Simulation summary

Bi₂O₃ (space group Fd3̄m, no. 227) was studied in r2SCAN+D3(BJ), where its lattice constant a equals 11.19 Å, its density equals 8.846 g/cm³ and its mean distance to the nearest neighbour equals 2.117 Å. When Bi2O3 (α (bismite), P21/c) is measured, the density is 9.371 g/cm³ (X-ray).